{"formula": "Mg3ZnSTeSe2", "sg": "Amm2", "xc": "PET-OMAD-S (machine-learned potential)", "E_f [eV atom⁻¹]": -1.0}
{"formula": "SbGaSeTe2", "sg": "R3m", "case": "at 4 GPa", "xc": "r²SCAN+D3(BJ)", "relative volume change [%]": -9.117}